formula & system & method & remark & optical level for charge +1 to 0, above the valence-band maximum of monoclinic HfO₂ [eV] & Franck-Condon relaxation energy in charge state 0 after the vertical transition from +1 [eV] & optical level for charge 0 to +1, above the valence-band maximum of monoclinic HfO₂ [eV] & Franck-Condon relaxation energy in charge state +1 after the vertical transition from 0 [eV] & ΔQ = (Σ mi ΔR_i²)^½ between charge states +1 and 0 [amu^½ Å] \\
\hline
O vacancy near the interface of monoclinic HfO₂ with its (001) face on amorphous SiO₂ & a-SiO₂ side, 6.2 Å from interface 1, site with 2 Si nearest neighbors & DFT-HSE06 & one site in one model; a metastable level; this method missed its lab check & 3.22 & 2.08 & 0.16 & 0.99 & 2.4 \\